First-principles data

hexagonal CsMgBr3 [P6_3/mmc, no. 194], (10-10) surface by r2SCAN+rVV10 -> CO adsorption energy with the functional used in this calculation -0.216 eV, CO bond distance in the adsorbed state 1.128 Å
tetragonal TaNb4Ni4P4 [I4/m, no. 87] by r²SCAN -> elongation of the Wulff shape 1.07, particle flatness (Wulff model) 1, Wulff area ratio A_{hkl}/A_total for the dominant form 26 %, Wulff-averaged surface energy 2.19 J m⁻², formation energy at a particle size of 5 nm -0.691 eV atom⁻¹, sphericity Ψ of the equilibrium particle shape 0.96